Formula, Case, Functional, Remark, Result
Si-O bond scission in Si(OSiH3)2(CH3)-OSiH3 (low-k OSG cluster model) by aqueous HF in the presence of HCl, "reactants plus 3 explicit H2O, preformed etchant complex conc. 1 M, associative mechanism, alt. to lowest path found", ωB97M-V/SMD//B3LYP-D4, this method missed its lab check, ΔG‡ at 25 °C (maximum rise in G from the reactants or any prior minimum) 81.3 kJ/mol
the reactant complex of the gas-phase abstraction TaF5 + SiCl3 → TaF4 + SiCl3F, doublet, ωB97X-D3(BJ), -, Ta-F internuclear distance for the bond broken in going from reactants to products 1.90 Å; Ta-F MBO (bond broken on reaction) 0.92; Si–F separation for the bond created by the reaction 2.77 Å; Mayer bond order of the Si–F bond formed in the reaction 0.05
otherwise adsorbate-free Ge(001)-2×1 at +1.5% in-plane strain, "reaction SiH2* → SiH* + H* (decomposition of an adsorbed fragment; the group's H moves to a surface Ge atom that is two bonds from its site) bridging the two atoms of one dimer (Ge and Ge), 2.64 nm² surface cell", rev-vdW-DF2//r²SCAN+rVV10, r2SCAN+rVV10 missed its lab check on barriers, barrier height 1.20 eV; reverse activation energy 0.96 eV
dissociative electron attachment to gas-phase LaFCl2 yielding LaFCl⁻ + Cl, -, PBE0-D3(BJ)//ωB97X-D3(BJ), not checked against measurements, thermochemical onset at 0 K 4.25 eV
Ir(111) with one fcc-bound O atom per four top-layer Ir atoms (2×2 periodicity), "C atom (in CH3Ga; bonded to 3 H and Ga) of reacted GaMe3 (split into CH3Ga (on Ir) and 2 × CH3 (on Ir)), surface coverage 0.98 nm⁻²", PBEsol ΔSCF on r²SCAN+rVV10 geometries, "its lab check passed, but had no case like this; other products may be lower", "EB(C 1s) (EF = 0, calibrated to one experimental line) 283.79 eV"
neutral Cl loss channel in DEA to gaseous InCl(OH2) leaving In(OH2)⁻ as a loosely bound complex, -, CCSD(T)//ωB97X-D3(BJ), not checked against measurements, thermochemical onset at 0 K 4.08 eV
aqueous cleavage of the Si-O bond of SiH(OSiH3)2-OSiH3 (a cluster model of hydrogen silsesquioxane) by water (helped by H3PO4), "associative attack at 1 molar etchant, with 3 more water molecules included explicitly", r²SCAN-D4/SMD//B3LYP-D4, this method missed its lab check, "Gibbs free energy of association of the separated reactants into the reactant complex at 25 °C 26.0 kJ/mol; Gibbs energy of activation Δ‡G for TS1 measured from the isolated reactants (formation of the Si-O bond, 25 °C) 69.3 kJ/mol; ΔG(INT) vs. separated reactants (adduct, 25 °C) 65.6 kJ/mol; Gibbs free energy of TS2 (Si–O bond cleavage with 2 H transfers) relative to the separated reactants at 25 °C 65.5 kJ/mol; Gibbs free energy of the product complex relative to the separated reactants at 25 °C 23.8 kJ/mol"
two-atom system of uncharged Se and Ir in free space, "lowest electronic state found, head-on collision, vs. center-of-mass energy", scalar-relativistic ωB97M-V, "not checked against measurements; lacks spin-orbit coupling, which matters here", turning-point distance for a collision energy of 1 eV 1.750 Å; turning-point distance for a collision energy of 3 eV 1.691 Å; turning-point distance for a collision energy of 10 eV 1.563 Å; turning-point distance for a collision energy of 30 eV 1.387 Å; turning-point distance for a collision energy of 100 eV 1.151 Å